DFT results

cubic O$_{2}$V (space group Fm$\bar{3}$m, no. 225) / PBEsol / elastic Debye temperature 755.2 K [measured: O2V (P21/c): Debye temperature = 750 K]
cubic Au$_{7}$Ir (space group Fm$\bar{3}$m, no. 225) / HSE06 / volume 17.0 Å³ per atom
cubic CoMo$_{4}$Nb (space group F$\bar{4}$3m, no. 216) / PBEsol (remark: not the ground state) / density of states within about 0.2 eV of the Fermi level 1.605 states/eV per atom / spin polarisation near the Fermi level -22.24 % / shear modulus (Hill average) 56.67 GPa / Young's modulus (Hill average) 155.9 GPa / elastic constant C11 255.9 GPa / elastic constant C12 185.2 GPa
tetragonal EuGa$_{6}$Ni (space group P4/mmm, no. 123) / r2SCAN+SOC / net magnetic moment 0.85 μB per atom
trigonal CoCuNi (space group P3m1, no. 156) / PBEsol / formation energy 0.06 eV per atom
monoclinic In$_{2}$O$_{3}$ (space group C2/m, no. 12), +3% equibiaxial strain in (001) / PBEsol / energy relative to the unstrained cell 10.86 meV/atom / mean in-plane stress, positive in tension 3.731 GPa
orthorhombic FeGa$_{2}$ (space group Fddd, no. 70) / HSE06 / calculated band gap 0.67 eV
orthorhombic La$_{2}$MgN$_{3}$ (space group Immm, no. 71) / HSE06 / volume 16.0 Å³ per atom
rhombohedral Cu$_{2}$Pt$_{3}$ (space group R$\bar{3}$m, no. 166) / vdW-DF3-opt1 / density of states within about 0.2 eV of the Fermi level 0.825 states/eV per atom
tetragonal Al$_{2}$Co$_{3}$Ti (space group P4/mmm, no. 123) / MACE-MPA-0 (machine-learned potential) / formation energy -0.55 eV per atom
tetragonal Cr$_{12}$La (space group I4/mmm, no. 139) / r2SCAN (remark: doubtful: a missing or small moment may come from starting with too little spin, or none) / density of states within about 0.4 eV of the Fermi level 1.018 states/eV per atom
Cd5ZnS2Te4 (space group Cm) / Stillinger-Weber (force field) / lowest optical phonon at the zone centre (negative if imaginary) 51.10 cm⁻¹